First-principles data

## reaction dmap* → CH3N(CH3)CHCH(CH3)O* + H* on Ni/Si-terminated NiSi(111), dmap: 1-dimethylamino-2-propoxide
r2SCAN+rVV10//rev-vdW-DF2 results
remark: the same calculation in rev-vdW-DF2 missed its lab check
activation barrier from the adsorbed reactant: 1.28 eV

## the reaction CHNH* → HCN* + H* on Ru(0001)
RPBE//rev-vdW-DF2 results
activation barrier from the adsorbed reactant: 1.27 eV

## the reaction CH3C(C)CH3* → CH3C(C)CH2* + H* on Al/Ni-terminated NiAl(110)
r2SCAN+rVV10//rev-vdW-DF2 results
remark: the same calculation in rev-vdW-DF2 missed its lab check; the surface itself rearranges
activation barrier from the adsorbed reactant: 1.11 eV

## SiF₂N(CH₃)₂* → N(CH₃)₂* + SiF₂* on the Si-terminated (101̄1) surface of hexagonal MoSi₂
r2SCAN+rVV10//rev-vdW-DF2 results
remark: the same calculation in rev-vdW-DF2 missed its lab check
activation barrier from the adsorbed reactant: 0.83 eV

## Ir(CH₂CHCH₂)(CO)₂* → Ir(CO)₂* + CH₂CHCH₂* on Ir(211)
rev-vdW-DF2 results
remark: this method missed its lab check
activation barrier from the adsorbed reactant: 0.35 eV

## reaction Ta(HN(CH3)2)(N(CH3)2)4N* → Ta(N(CH3)2)4N* + HN(CH3)2* on N-terminated ε-TaN(10-11)
RPBE//rev-vdW-DF2 results
activation barrier from the adsorbed reactant: 0.33 eV

## the reaction CH3NC* → CH2NC* + H* on Rh(111)
optB88-vdW//rev-vdW-DF2 results
remark: the same calculation in rev-vdW-DF2 missed its lab check
activation barrier from the adsorbed reactant: 1.01 eV

## breakup of surface-bound CCHCHCHC into adsorbed CHCHCHC and a C adatom on the aluminum-terminated (110) face of gamma-phase TiAl
rev-vdW-DF2 results
remark: this method missed its lab check
activation barrier from the adsorbed reactant: 1.65 eV

## the reaction Mo((CH3)3CN)Cl2* → MoCl2* + (CH3)3CN* on Mo(110)
optB88-vdW//rev-vdW-DF2 results
remark: the same calculation in rev-vdW-DF2 missed its lab check; a bond is so stretched that an adsorbate may be little more than its pieces
activation barrier from the adsorbed reactant: 0.50 eV

## elementary step CH₂CHC(O)CHCHCHCH* + * → CH₂CHC(O)CHCHCHC* + H* on Ni(111)
r2SCAN+rVV10//rev-vdW-DF2 results
remark: the same calculation in rev-vdW-DF2 missed its lab check; close to its periodic image, so may depend on the cell's size
activation barrier from the adsorbed reactant: 0.55 eV

## the reaction Ti(CH3CH(CH2)CH3)(CH3)Cl2* → Ti(CH3)Cl2* + CH3CH(CH2)CH3* on Al-terminated Al3Ti(110)
r2SCAN+rVV10//rev-vdW-DF2 results
remark: the same calculation in rev-vdW-DF2 missed its lab check
activation barrier from the adsorbed reactant: 0.53 eV

## BO_ads → B_ads + O_ads on TaSi₂(101̄2), Si-terminated
r2SCAN+rVV10//rev-vdW-DF2 results
remark: the same calculation in rev-vdW-DF2 missed its lab check
activation barrier from the adsorbed reactant: 0.79 eV